monoclinic PdSiS3 in C2/m, evaluated at temperature T = 600 K by r2SCAN+rVV10 -> cubic forces at classical thermal displacements percent of harmonic 22, four phonon percent of heat carrying phonons scattering 19, tunnelling percent of conductivity 2